First-principles data

crystal, system, theory, remark, result
amorphous In-Ga-Zn oxide (In:Ga:Zn = 5:1:6), "O atom (of a hydroxyl; neighbours In at 2.14 Å (which has 6 O), In at 2.40 Å (5 O); H at 0.988 Å; 0.99 Å from the defect) at an O vacancy holding two H (charge +2; as one H on metal and a hydroxyl; the missing O was bonded to 2 In and 1 Ga; nearest metals Ga at 1.8 Å, In at 2.3 Å, In at 2.4 Å, Zn at 3.4 Å and Zn at 3.7 Å)", HSE06 on r²SCAN geometries, "such values missed their lab check; a learned potential made the glass; the sign means little, as η is near 1", quadrupole coupling C_Q of ¹⁷O 5.16 MHz; field-gradient asymmetry η 0.79
one Ca atom on substrate-free monolayer 1H-WSe2 with a W-centred vacancy including three of its first-shell Se atoms (cut from the top face), -, RPBE on r²SCAN+rVV10 geometries, the same calculation in r2SCAN+rVV10 missed its lab check, "binding energy (at its deepest site, against the free atom, positive if bound) 3.41 eV; energy relative to the free atom (at the transition state for passing through) -2.47 eV; energy relative to an adatom on the pristine sheet (at its deepest site) -3.35 eV; energy relative to an adatom on the pristine sheet (at the transition state for passing through) -2.41 eV"
extra carbon atom in an interstitial position near the Al2O3/SiC(0001) boundary (4H polytype), "0.7 Å into the amorphous Al2O3 from interface 1, the Si face, (0001), of 4H-SiC against Al2O3, bonded to 1 C + 3 Si at charge +2, bonded to 4 Si at charge -2", r2SCAN, one site in one model; a metastable level in HSE06; includes a wider rearrangement of the stack; its depth differs with its charge; the same calculation in HSE06 missed its lab check, transition level above valence band of 4H-SiC (+2/+1) 2.28 eV
the second transition state in the aqueous cleavage of the Ti-O bond of Ti(OH)F2-OTi(OH)3 (a cluster model of TiO2) by HF with H3O⁺, "3 further explicit waters, etchant at 1 mol/L, its parts already together, a path on which the metal first binds the new group; at this point: 2 H transfers", ωB97M-V/SMD//B3LYP-D4, -, Ti-O Wiberg bond order (bond to the leaving group) 0.60; intrinsic atomic orbital charge on the central Ti 1.64 e; intrinsic atomic orbital charge on the leaving O -0.76 e